First-principles data

DFT (r2SCAN) run on silicon carbide (F-43m), C-site S impurity at the Lomer edge dislocation with Si core, Burgers vector 1/2⟨110⟩, line along ⟨110⟩, glide plane (001), core structure: 5/7 ring, one defect per 12.3 Å of line (remark: the crystal between the cell's cores is strongly sheared) finished: dNN(S) at the dislocation core, q = +2 = 2.26 Å, Löwdin charge on S at the dislocation core in charge state +2 = -0.14 e, core-centre distance of the minimum-energy site, charge +2 = 1.1 Å, excess Voronoi volume, in the undecorated dislocation core, of the lowest-energy site for defect charge +2 = 32.7 %